Simulation summary

crystal & symmetry & functional & remark & energy of mixing from TiSnTe4 and ZrSnTe4 in the Cmc21 structure [meV/atom] \\
\hline
ZrTiSn2Te8 & Cm & optB88-vdW & doubtful: it includes the strain energy of another functional's geometry & 1.389 \\